[GGA-PBEsol] ordered ScGa0.5Al0.5O3 (space group R3), Zn_Ga defect, 1 out of 4: total spin magnetic moment of the cell = 1 Bohr magnetons, highest spin magnetic moment among all atomic sites = 0.112 Bohr magnetons
[PBEsol+D3(BJ)] indium monosulfide (InS) (space group P-6m2), V_In^{0} defect (site 1 of 2), 32-site supercell (remark: doubtful): total spin magnetic moment of the cell = 0.332 Bohr magnetons, highest spin magnetic moment among all atomic sites = 0.070 Bohr magnetons
[GGA-PBE] hexagonal lanthanum oxide, Li_i^{0} defect, biaxial ε_∥ = +1% on (0001), 30 atoms/cell (remark: doubtful): total spin magnetic moment of the cell = 0.164 Bohr magnetons, highest spin magnetic moment among all atomic sites = 0.016 Bohr magnetons
[GGA-PBEsol] B2NP (space group R3m), B_P^{0} defect, 52-site supercell (remark: doubtful): total spin magnetic moment of the cell = 0.175 Bohr magnetons, highest spin magnetic moment among all atomic sites = 0.024 Bohr magnetons
[GGA-PBEsol] ordered Hf0.25Zr0.5Ti0.25O2 (space group Pm), H_i^{0} defect, 24-site supercell: total spin magnetic moment of the cell = 1 Bohr magnetons, highest spin magnetic moment among all atomic sites = 0.260 Bohr magnetons
[r2SCAN+rVV10] w-boron nitride, V_N^{0} defect, 36-site supercell: total spin magnetic moment of the cell = 1 Bohr magnetons, highest spin magnetic moment among all atomic sites = 0.203 Bohr magnetons
[GGA-PBE] ordered In0.5Ga0.5P (space group Cm), Hf_In defect (site 1 of 2), 16.7% Hf doping (remark: doubtful): total spin magnetic moment of the cell = 0.448 Bohr magnetons, highest spin magnetic moment among all atomic sites = 0.158 Bohr magnetons
[GGA-PBEsol] GaAl5P6 (space group Cm), V_Al^{0} defect (site 3 of 5), 36-site supercell (remark: doubtful: the moment doesn't fit the electron count, so bands are partly filled on this k-mesh): total spin magnetic moment of the cell = 1.518 Bohr magnetons, highest spin magnetic moment among all atomic sites = 0.203 Bohr magnetons
[HSEsol] Si3Ge2Sn (space group P3m1), As_Ge defect (site 1 of 2), 12.5% As doping (remark: doubtful): total spin magnetic moment of the cell = 0.500 Bohr magnetons, highest spin magnetic moment among all atomic sites = 0.015 Bohr magnetons
[r²SCAN] Na4Li2MnBrCl7 (space group P42/mmc), middle dopant pair: total spin magnetic moment of the cell = 10 Bohr magnetons, highest spin magnetic moment among all atomic sites = 4.467 Bohr magnetons
[GGA-PBEsol] GaBP2 (space group R3m), V_P^{0} defect (next to 3 B and 1 Ga), 28-site supercell (remark: doubtful): total spin magnetic moment of the cell = 1.001 Bohr magnetons
[HSE] HgZn3S3Se (space group P3m1), Au substituting for Hg, 1 in 4 (remark: doubtful): total spin magnetic moment of the cell = 0.000 Bohr magnetons, highest spin magnetic moment among all atomic sites = 0.000 Bohr magnetons
[GGA-PBEsol] RbLaS2 (space group R-3m), V_Rb^{0} defect, 28-site supercell (remark: doubtful: the moment doesn't fit the electron count, so bands are partly filled on this k-mesh): total spin magnetic moment of the cell = 0.815 Bohr magnetons, highest spin magnetic moment among all atomic sites = 0.069 Bohr magnetons
[r2SCAN+rVV10] ordered AlAs0.5Sb0.5 (space group P3m1), V_As^{0} defect, 36-site supercell (remark: doubtful): total spin magnetic moment of the cell = 0.319 Bohr magnetons, highest spin magnetic moment among all atomic sites = 0.014 Bohr magnetons
[PBEsol+D3(BJ)] boron phosphide (BP), S_P defect in a sheet, 1 out of 16 (remark: doubtful: the moment doesn't fit the electron count, so bands are partly filled on this k-mesh): total spin magnetic moment of the cell = 0.507 Bohr magnetons, highest spin magnetic moment among all atomic sites = 0.011 Bohr magnetons
[PBE+D3(BJ)] 2H-WSe2 (space group P63/mmc), neutral Se interstitial, under +2.4% of biaxial strain in the (0001) plane, 24-atom cell (remark: doubtful: the moment doesn't fit the electron count, so bands are partly filled on this k-mesh): total spin magnetic moment of the cell = 0.798 Bohr magnetons, highest spin magnetic moment among all atomic sites = 0.248 Bohr magnetons
[GGA-PBE] La2CaSnO6 (space group R-3), Sb_Sn defect, 1 out of 4 (remark: doubtful: the moment doesn't fit the electron count, so bands are partly filled on this k-mesh): total spin magnetic moment of the cell = 0.864 Bohr magnetons, highest spin magnetic moment among all atomic sites = 0.211 Bohr magnetons
[DFT-LDA] ordered Mg0.5Zn0.5O (space group Cm), V_Mg^{0} defect (site 1 of 3), 24-site supercell: total spin magnetic moment of the cell = 1.933 Bohr magnetons, highest spin magnetic moment among all atomic sites = 0.609 Bohr magnetons
[GGA-PBEsol] t-hafnium oxide, La_Hf defect, biaxial ε_∥ = +0.75% on (001), doping level 1/8: total spin magnetic moment of the cell = 0.997 Bohr magnetons, highest spin magnetic moment among all atomic sites = 0.071 Bohr magnetons
[GGA-PBE] CuAu-ordered InGaSb2 (space group P-4m2), neutral Ga vacancy, 32-atom cell (remark: doubtful): total spin magnetic moment of the cell = 0.494 Bohr magnetons, highest spin magnetic moment among all atomic sites = 0.024 Bohr magnetons
[GGA-PBE] Hf3Ge3N8 (space group R3), V_N^{0} defect (next to 1 Ge and 2 Hf), 28-site supercell: total spin magnetic moment of the cell = 1 Bohr magnetons, highest spin magnetic moment among all atomic sites = 0.330 Bohr magnetons
[r2SCAN+D3(BJ)-ATM] CdZn6O7 (space group C2/m), N_O defect (site 1 of 4), 14.3% N doping (remark: doubtful: the moment doesn't fit the electron count, so bands are partly filled on this k-mesh): total spin magnetic moment of the cell = 0.689 Bohr magnetons, highest spin magnetic moment among all atomic sites = 0.351 Bohr magnetons
[r²SCAN] ordered Sn0.5Ge0.25Si0.25O2 (space group Cmm2), Bi_Sn defect (site 1 of 2), 1 out of 8 (remark: doubtful): total spin magnetic moment of the cell = 0.969 Bohr magnetons
[GGA-PBEsol] ScCu2InO4 (space group P-3m1), V_Sc^{0} defect, 32-site supercell (remark: doubtful): total spin magnetic moment of the cell = 3 Bohr magnetons, highest spin magnetic moment among all atomic sites = 0.220 Bohr magnetons